Crystal; System; Functional; Remark; Saddle-point energy relative to the neutral site and H₂ at infinite separation [eV]
V_O near the Al₂SiO₅/GaN(0001) interface; 1.1 Å into the amorphous Al2SiO5 from interface 2, the N face, (000-1), of GaN against Al2SiO5, total charge 0, reaction: among the atoms of the O vacancy + H2, a step that breaks Al-Si and H-H and forms Al-H, Al-H, Al-H, O-Si and Si-H; r2SCAN+rVV10; "one path at one site in one model; a more direct path may be much lower; not checked against measurements"; 1.86
ordinary Al-O bond near the o-phase HfO₂(100)/a-Al₂O₃ interface; 1.1 Å into the amorphous Al2O3 from interface 1, total charge 0, reaction: Al-O + H2 → Al-H + H-O; RPBE; "one path at one site in one model; may include a change elsewhere in the stack; r2SCAN's zero-point terms may not suit the hybrids; not checked against measurements"; 2.89
O vacancy in the vicinity of the a-SiO₂/a-HfO₂ interface (model no. 2); 1.8 Å into the amorphous HfO2 from interface 1, total charge 0, reaction: among the atoms of the O vacancy + H2, a step that breaks Hf-O, Hf-O, Hf-H, Hf-H, Hf-O and Hf-O and forms Hf-H, Hf-H, Hf-O and Hf-H; HISS; "one path at one site in one model; a more direct path may be much lower; not checked against measurements"; -0.48